When zinc blende cadmium telluride (F-43m) (-1.5% biaxial strain in (110), no Poisson relaxation) is calculated with GW (G0W0@PBEsol), the computed E_g^dir is 1.398 eV. Experiment gives unstrained CdTe (F-43m) a band gap of 1.56 eV (bulk).
We ran WC on Ca2N (dicalcium nitride) (R-3m) and found that its computed VBM–CBM gap is 0.00 eV.